Within DFT (r2SCAN), MgCN<sub>2</sub> (magnesium carbodiimide) in R-3m, no. 166 is found to have a hole effective mass in the heaviest direction of 1.68 m0, an energy separation to the next band at the valence band maximum of 0.00 eV, a minimum vertical separation between the two lowest conduction bands near the CBM of 3.02 eV and a smallest energy separation to the next band among states near the valence band maximum of 0.00 eV.
LiYNiSn in F-43m was studied in r2SCAN+rVV10, where its hole effective mass in the heaviest direction equals 0.34 m0, its energy separation to the next band at the valence band maximum equals 0.79 eV, its closest approach in energy of the next band to the lowest conduction band in the vicinity of the CBM equals 1.92 eV, its smallest energy separation to the next band among states near the valence band maximum equals 0.27 eV and its n-type N<sub>v</sub>*K* equals 13.5.
CdSn<sub>9</sub>Sb<sub>2</sub>O<sub>24</sub> in P2, no. 3 was studied in DFT (r2SCAN) (remark: or more), where its hole effective mass in the heaviest direction equals 50 m0.
InTeI in P3m1 was studied in r2SCAN+rVV10, where its hole effective mass in the heaviest direction equals 2.19 m0, its energy separation to the next band at the valence band maximum equals 0.00 eV, its closest approach in energy of the next band to the lowest conduction band in the vicinity of the CBM equals 2.95 eV and its smallest energy separation to the next band among states near the valence band maximum equals 0.00 eV.